DFT results

Formula & Theory & Density [g/cm³] & Energy above competing phases [meV/atom] & Cohesive energy [eV/atom] \\
\hline
trigonal Bi2MnSe4 & r2SCAN+rVV10 & 7.09 & 15 & 3.33 \\